With r²SCAN with semicore states, we obtain for an O atom (bonded to 2 In and 2 Ga at 1.86 to 2.39 Å) in a-InGaZnO₄ (low density, 5.53 g/cc) (quenched, defect-free, sample ID 6) (remark: such values missed their lab check; a learned potential made the glass) a nuclear quadrupole coupling constant C_Q of ¹⁷O of -3.31 MHz.